Computed values

compound & case & method & remark & atomic spin population (Voronoi partitioning) [electrons] \\
\hline
cubic Y2O3 & calcium-hafnium pair (Ca_Y–Hf_Y), charge -1, spin 1/2, on the Y site with 6 O at a mean 2.28 Å and the Y site with 6 O at a mean 2.28 Å, about C1 symmetry, nucleus: Y with 6 O at 2.24 to 2.38 Å, 3.79 Å from the atom with the most spin & r²SCAN on HSE06 geometries & - & 0.126 \\
3C-SiC & boron-vacancy pair (B_Si–V_Si), 3C polytype, charge -1, spin 1, about Cs symmetry, nucleus: C with 3 Si at 1.84 Å, with the most spin & r²SCAN on HSE06 geometries & the ground state is unsure; may be spin-contaminated & 0.681 \\